DFT results

hexagonal close-packed Sr, (101̄0) surface, 3.6-Å-thick slab
functional: PBEsol
near-Fermi-level density of states (DOS, window half-width ≈ 0.2 eV): 1.665 states/eV per atom